Simulation summary

* R-3m Sr3P2O8(0001) on Cmc21 Al4CO4(110): r2SCAN+rVV10 work of separation 1.05 J/m², shortest distance across 1.87 Å, interface dipole -4.91 eV
* hexagonal YSi2(10-11) on rhombohedral SbI3(10-11): r2SCAN+rVV10 (remark: this method failed a lab check: work of separation) work of separation 0.50 J/m²